DFT results

At the r2SCAN level, a Ga atom (bonded to 5 O; 3.14 Å from the defect) at an O vacancy holding two H (charge 0; as two H on metals; the missing O was bonded to 1 Ga and 2 Zn; nearest metals Zn at 1.5 Å, Zn at 2.7 Å, Zn at 2.8 Å, Zn at 3.5 Å and Ga at 3.5 Å) in amorphous form of InGaZnO₄ (remark: not checked against measurements; a learned potential made the glass; the structure isn't a minimum in HSE06; includes a lasting rearrangement of the glass; with the core hole its sign may differ) shows an initial-state ΔBE(Ga 1s) vs. the Ga mean in the defect-free film of 0.07 eV and a Ga 1s binding energy shift in the initial-state approximation, relative to the same atom without the defect of -0.05 eV.